DFT results

formula	functional	remark	atomic adsorption energy with respect to the isolated atom (negative means binding) [eV]
isolated Pt adatom on H-passivated Si(111) with one H per top-layer Si atom	HSE06+D3(BJ)//r²SCAN+rVV10	the same calculation in r2SCAN+rVV10 missed its lab check on metal adatoms; it lies within the top layers, so is no ordinary adatom	-4.627
lone germanium adatom on monolayer MoS2	r²SCAN+rVV10	not checked against measurements; functionals disagree on its spin	-1.347
a single Cl adatom on W(110)	RPBE	not checked against measurements	-3.729
single Ru adatom on Ru(0001) with 1/4 ML of adsorbed N	RPBE	the same calculation in r2SCAN+rVV10 missed its lab check on metal adatoms; functionals disagree on its spin; the added element's arrangement is assumed	-4.251
single copper adatom on Cu(111) under a 3% biaxial tensile strain	r²SCAN+rVV10	this method missed its lab check on metal adatoms	-3.146
a single Si adatom on bare β-Si3N4(0001)	HSE06+D3(BJ)//r²SCAN+rVV10	not checked against measurements; the adatom is metastable, as it's lower once it enters or rearranges the surface; the surface is metastable, as it has a lower form	-4.926
single Co adatom on Co(0001) with a 3:1 Co:Al mixed surface layer	r²SCAN+rVV10	this method missed its lab check on metal adatoms; the added element's arrangement is assumed	-3.866
a single W adatom on Pt(111)	RPBE	the same calculation in r2SCAN+rVV10 missed its lab check on metal adatoms	-5.894
one Ru atom adsorbed on two epitaxial Ru monolayers constrained to the in-plane lattice of their Rh(111) substrate	r²SCAN+rVV10	this method missed its lab check on metal adatoms; the slab's magnetism may be an artefact; the added element's arrangement is assumed	-5.178
single Cu adatom on one pseudomorphic layer of Ta grown on Mo(110)	RPBE	the same calculation in r2SCAN+rVV10 missed its lab check on metal adatoms; the added element's arrangement is assumed	-3.194
individual oxygen atom on a bare (0001)-oriented alpha-Al2O3 substrate	rev-vdW-DF2	not checked against measurements	-2.379
single Pd adatom on uncoated TiN(100)	rev-vdW-DF2	the same calculation in r2SCAN+rVV10 missed its lab check on metal adatoms; the program warned about an electronic state	-2.635
Ni adatom on Ni(111), ε_biax = −1.5%	r²SCAN+rVV10	this method missed its lab check on metal adatoms	-3.593
a single Sn adatom on Ag(111)	r²SCAN+rVV10	this method missed its lab check on metal adatoms	-2.961
lone molybdenum adatom on monolayer WS2	rev-vdW-DF2	the same calculation in r2SCAN+rVV10 missed its lab check on metal adatoms; functionals disagree on its spin	-1.223
single Cu adatom on the Ta(110) surface whose outermost layer is one-quarter Pd	r²SCAN+rVV10	this method missed its lab check on metal adatoms; the added element's arrangement is assumed	-3.843